HSEsol gives a (100) surface slab of ordered Zr0.5Ti0.5Si (~7 Å thick, indexed on the ordered crystal's axes, outermost Ti replaced by W) a calculated E_gap of 0.0 eV. HSE06@PBE gives CaLi2SiO4 (No. 121) a calculated E_gap of 7.3 eV. DFT-HSE06 gives the (11-20) surface of Al2NP (No. 156) (slab thickness = 5.2 Å) a calculated E_gap of 2.3 eV. DFT-PBE gives ordered Hf0.2Zr0.8Se2 (No. 166) a calculated E_gap of 0.0 eV. DFT-PBEsol predicts that the (001) surface of Al4Cu (No. 87) (slab thickness = 3.9 Å) has a calculated E_gap of 0.0 eV. HSEsol predicts that Ge4S5Se3 (Cm) has a calculated E_gap of 0.0 eV. DFT-r2SCAN gives the (010) surface of TaHfSi (No. 46) (slab thickness = 6.3 Å) a calculated E_gap of 0.0 eV. In the lab, bulk ScP (Fm-3m) shows a band gap of 1.1 eV. DFT (LDA) predicts that the (001) surface of rock salt ScP (No. 225) (slab thickness = 10.6 Å) has a calculated E_gap of 0.0 eV.